DFT results

Within r²SCAN, a Pt_Nb center in cubic Ca2Nb2O7 (calcium pyroniobate) (space group No. 227) (1 in 8) is found to have a unit-cell edge length a of 10.41 Å, a mean distance between the dopant and its 6 nearest neighbours of 1.982 Å and a per-atom volume change ΔV/V_0 of -0.731 %.

Within r²SCAN, rhombohedral HfCr2CaO6 (space group No. 146) is found to have a unit-cell edge length a of 5.283 Å and a c of 13.69 Å.

A Si_As center (9-fold site) in hexagonal Rh6SrAs4 (space group No. 187) (1 in 12) was studied in r²SCAN, where its unit-cell edge length a equals 7.230 Å, its c equals 3.820 Å, its mean distance between the dopant and its 9 nearest neighbours equals 2.486 Å and its per-atom volume change ΔV/V_0 equals -0.731 %.

Br substituting for Te (site 7 of 8) in MgCd6HgTe8 (space group Pm) (1 in 16) was studied in r²SCAN, where its unit-cell edge length a equals 8.037 Å, its b lattice parameter equals 4.660 Å, its c equals 15.37 Å, its mean distance between the dopant and its 4 nearest neighbours equals 2.957 Å and its per-atom volume change ΔV/V_0 equals 0.945 %.

A Ge_Mo center in molybdite (molybdenum trioxide) (25% Ge) was studied in r2SCAN+rVV10, where its unit-cell edge length a equals 13.61 Å, its b lattice parameter equals 3.654 Å, its c equals 3.879 Å, its mean distance between the dopant and its 4 nearest neighbours equals 1.864 Å and its per-atom volume change ΔV/V_0 equals -2.498 %.

A Ni_Cu center in rhombohedral CuLaO3 (1 in 8) was studied in r²SCAN, where its unit-cell edge length a equals 5.479 Å, its c equals 13.17 Å, its mean distance between the dopant and its 6 nearest neighbours equals 1.889 Å and its per-atom volume change ΔV/V_0 equals -0.270 %.

A Ge_In center (next to 12 Cu, 3 In and 1 Mg) in trigonal In3Cu8Mg (space group No. 156) (1 in 9) was studied in r²SCAN, where its unit-cell edge length a equals 5.024 Å, its c equals 7.859 Å, its mean distance between the dopant and its 16 nearest neighbours equals 2.923 Å and its per-atom volume change ΔV/V_0 equals -0.595 %.

A Cu_Pd center in tetragonal PdRu3Sc4 (space group No. 123) (1 in 4) was studied in r²SCAN, where its unit-cell edge length a equals 4.535 Å, its c equals 6.425 Å, its mean distance between the dopant and its 8 nearest neighbours equals 2.797 Å and its per-atom volume change ΔV/V_0 equals -0.236 %.

Within rVV10, trigonal ordered In0.75Ga0.25Te0.375Se0.625 (space group No. 156) is found to have a unit-cell edge length a of 4.171 Å and a c of 33.67 Å.

O substituting for N (site 3 of 5) in Hf3Nb4C2N5 (space group P1) (1 in 10) was studied in r²SCAN, where its unit-cell edge length a equals 3.155 Å, its b lattice parameter equals 7.135 Å, its c equals 7.878 Å, its mean distance between the dopant and its 6 nearest neighbours equals 2.347 Å and its per-atom volume change ΔV/V_0 equals 0.328 %.

Within r2SCAN+D3(BJ), In4Se3S (space group P-6m2) is found to have a unit-cell edge length a of 3.983 Å and a c of 33.59 Å.

Within HSE, hexagonal HNiOCl (space group No. 186) is found to have a unit-cell edge length a of 3.295 Å, a c of 10.88 Å, a density of 3.608 g/cm³, a nearest-neighbor distance averaged over all atoms of 1.607 Å and a shortest interatomic distance d_min of 0.963 Å. In experiments on HNiOCl (C19 type, hexagonal 6-layer cell, R-3m), the density is 3.57 g/cm³ (293 K, displacement in decalin).

A Na_Li center in rhombohedral NbSr3LiO6 (space group No. 167) (1 in 4) was studied in r²SCAN, where its unit-cell edge length a equals 9.810 Å, its c equals 11.28 Å, its mean distance between the dopant and its 6 nearest neighbours equals 2.369 Å and its per-atom volume change ΔV/V_0 equals 0.865 %.

tetragonal Ga2IrTi5 (space group No. 139) was studied in r²SCAN, where its unit-cell edge length a equals 4.539 Å and its c equals 12.02 Å.

Within r²SCAN, a Si_Sb center (site 1 of 3) in triclinic ordered In0.5Al0.5P0.25Sb0.75 (space group No. 1) (1 in 12) is found to have a unit-cell edge length a of 4.326 Å, a b lattice parameter of 7.535 Å, a c of 7.594 Å, a mean distance between the dopant and its 4 nearest neighbours of 2.508 Å and a per-atom volume change ΔV/V_0 of -1.626 %.

trigonal ordered In1.5Ga1.5N2As (space group No. 156) was studied in r²SCAN, where its unit-cell edge length a equals 3.583 Å and its c equals 18.32 Å.